Calculated properties

Ga4Al4P7As (R3m), neutral Al-on-Ga antisite (site 3 of 4), 48-atom cell, from the pure elements | DFT (LDA) (remark: doubtful: it includes the strain energy of another functional's geometry) | formation energy: -0.43 eV
CaLa3Se4 (Cmmm), neutral La vacancy (site 2 of 2), 32-atom cell, from the pure elements | PET-OMat-S (machine-learned potential) | formation energy: 1.83 eV